Computed values

RuNb<sub>2</sub> [I4/mmm, #139], (001)-oriented surface, film thickness 14.4 Å / HSE (remark: doubtful: it includes the strain energy of another functional's geometry) / surface formation energy: 3.65 J m⁻²
SnHgSr [P6<sub>3</sub>mc, #186], (11-20)-oriented surface, film thickness 7.4 Å / GGA-PBEsol / surface formation energy: 0.74 J m⁻²
Ta5W [P4/mmm], (110) surface, 9.2 Å film / LDA (remark: doubtful: it includes the strain energy of another functional's geometry) / surface formation energy: 2.98 J m⁻²
SnS<sub>2</sub> (stannic sulfide) [I-42d, #122], (110)-oriented surface, film thickness 6.1 Å / r²SCAN / surface formation energy: 0.38 J m⁻²
Hf<sub>3</sub>C<sub>2</sub>O [C2/m, #12], (100)-oriented surface, film thickness 14.6 Å / r²SCAN / surface formation energy: 2.66 J m⁻²
MoRu2 [P63/mmc], (0001) surface, 19.6 Å film / rMS-RPBEl / surface formation energy: 2.22 J m⁻²
RhCo2Ni [P3m1], (11-20) surface, 3.8 Å film / SevenNet-0 (machine-learned potential) / surface formation energy: 2.22 J m⁻²
Zr<sub>3</sub>O [P6<sub>3</sub>22, #182], (11-20)-oriented surface, film thickness 5.6 Å / HSE (remark: doubtful: it includes the strain energy of another functional's geometry) / surface formation energy: 2.26 J m⁻²
Ca2MgAsSb [Cmc21], (100) surface, 8.8 Å film / HSE / surface formation energy: 0.87 J m⁻²
NiBiO4 [I41md], (100) surface, 10.0 Å film / HSE (remark: doubtful: it includes the strain energy of another functional's geometry) / surface formation energy: 0.73 J m⁻²
ScZrTaO6 [P42nm], (100) surface, 9.6 Å film / r2SCAN+D3(BJ) / surface formation energy: 1.49 J m⁻²
Rh<sub>4</sub>MgGe<sub>6</sub> [I-42m, #121], (001)-oriented surface, film thickness 4.5 Å / HSE (remark: doubtful: it includes the strain energy of another functional's geometry) / surface formation energy: 1.41 J m⁻²
CeAl [Cmcm], (110) surface, 20.2 Å film / GGA-PBEsol / surface formation energy: 1.28 J m⁻²
MoScO<sub>2</sub> [R-3m, #166], (11-20)-oriented surface, film thickness 10.6 Å / r²SCAN (remark: doubtful: the cells may differ in a second way, such as a distortion that only some of them made, so their differences needn't come from the stated change) / surface formation energy: 0.30 J m⁻²
Ga<sub>4</sub>Cr<sub>2</sub>Sc [I4/mmm, #139], (101)-oriented surface, film thickness 3.9 Å / GGA-PBEsol / surface formation energy: 1.40 J m⁻²
Cu2SnS2Se [Cmc21], (110) surface, 11.6 Å film / PET-OMat-S (machine-learned potential) / surface formation energy: 0.37 J m⁻²